First-principles data

BaAs2 in C2/c by DFT-r2SCAN → lowest zone-center optical phonon frequency (negative if imaginary) 47.49 cm^-1
Na2Pb2Se3 in C2/m by PET-OMat-S (machine-learned potential) → lowest zone-center optical phonon frequency (negative if imaginary) 38.60 cm^-1
V2B3 in Cmcm, +3% uniaxial deformation along [100] by DFT-r2SCAN → lowest zone-center optical phonon frequency (negative if imaginary) 180.7 cm^-1
Ru2Al3 in I4/mmm, biaxially strained by -4.5% in the (110) plane by DFT-r2SCAN → lowest zone-center optical phonon frequency (negative if imaginary) 138.0 cm^-1
CuAu-ordered GaAlAs2 in P-4m2, at 2 GPa by DFT-PBEsol → lowest zone-center optical phonon frequency (negative if imaginary) 78.10 cm^-1, average κL at 300 K 37.21 W/m-K, κL (⊥ c, 300 K) 39.01 W/m-K, lattice thermal conductivity κL along c at 300 K 33.62 W/m-K, mean phonon thermal conductivity κph at 300 K, excluding phonon-isotope scattering 37.70 W/m-K; vs lab value: Al0.5Ga0.5As (alloy, F-43m) at ambient pressure: thermal conductivity = 11 W/(m K) (alloy)
TaCu3 in P63/mmc by PET-OMat-S (machine-learned potential) → lowest zone-center optical phonon frequency (negative if imaginary) 32.77 cm^-1
BaCaS2 in R-3m, biaxially strained by -0.8% in the (0001) plane by PET-MAD-S 1.6 (machine-learned potential) → lowest zone-center optical phonon frequency (negative if imaginary) 108.8 cm^-1
Mg2HgZnS4 in P3m1, at p = 2 GPa by DFT-PBEsol → lowest zone-center optical phonon frequency (negative if imaginary) 25.82 cm^-1
BaCuScSe3 in P21/m by DFT-r2SCAN → lowest zone-center optical phonon frequency (negative if imaginary) 49.52 cm^-1, average κL at 300 K 1.846 W/m-K, mean phonon thermal conductivity κph at 300 K, excluding phonon-isotope scattering 1.856 W/m-K
In4BNP4 in R3m by DFT-r2SCAN → lowest zone-center optical phonon frequency (negative if imaginary) 39.59 cm^-1
LuZnPO in R-3m, -2.4% uniaxial deformation along [1-100] by DFT-r2SCAN → lowest zone-center optical phonon frequency (negative if imaginary) 81.80 cm^-1
Ga5PAs4 in I-4m2, (001)-plane biaxial strain: +1.6%, cell clamped out of plane by DFT-r2SCAN → lowest zone-center optical phonon frequency (negative if imaginary) 65.04 cm^-1
Hf2ZrTiO8 in Cmm2 by DFT-PBEsol → lowest zone-center optical phonon frequency (negative if imaginary) 73.22 cm^-1, average high-frequency dielectric constant 5.561, directionally averaged long-wavelength refractive index 2.358
Cu2InGaSe4 in I-4 by PET-OMat-S+D3(BJ) (machine-learned potential) → lowest zone-center optical phonon frequency (negative if imaginary) 48.89 cm^-1
LaNiSi2 in R-3m, on the lattice of SrNiSi2 by DFT-PBEsol → lowest zone-center optical phonon frequency (negative if imaginary) 123.2 cm^-1, phonon-limited basal-plane resistivity at 300 K 17.52 uOhm cm, c-axis electron-phonon resistivity at 300 K 28.45 uOhm cm, electron-phonon coupling constant λ 0.320, electron mean free path λ (300 K) 7.783 nm
Heusler ScCo2Sn, at p = 15 GPa by DFT-PBEsol → lowest zone-center optical phonon frequency (negative if imaginary) 219.6 cm^-1
Nb4Ta3Mo2 in P-3m1 by MACE-MPA-0 (machine-learned potential) → lowest zone-center optical phonon frequency (negative if imaginary) 83.01 cm^-1
Mg3AgGa2Al3 in P-62m by SevenNet-0 (machine-learned potential) → lowest zone-center optical phonon frequency (negative if imaginary) 65.56 cm^-1
AlB2-type NbB2, biaxially strained by -0.8% in the (10-10) plane by DFT-PBEsol → lowest zone-center optical phonon frequency (negative if imaginary) 439.4 cm^-1
SrCu2GaSn in Imm2 by DFT-PBEsol → lowest zone-center optical phonon frequency (negative if imaginary) 71.42 cm^-1
WC-type NbN, uniaxial ε_[11-20] = -3%, ε⊥ = 0 by AM05 → lowest zone-center optical phonon frequency (negative if imaginary) 551.5 cm^-1
Ta2Nb2AsN3 in Pmm2, biaxially strained by +1.6% in the (001) plane by DFT-PBEsol → lowest zone-center optical phonon frequency (negative if imaginary) 82.65 cm^-1
La2InAl in P4/mmm by PET-MAD-S 1.6 (machine-learned potential) (remark: doubtful: it relaxed to a cell whose proportions differ from the given one's by over 8%) → lowest zone-center optical phonon frequency (negative if imaginary) 73.41 cm^-1
InP3Sb4 in Cm, lattice parameters set to InB3Sb4 values by PET-OMat-S (machine-learned potential) → lowest zone-center optical phonon frequency (negative if imaginary) -78.96 cm^-1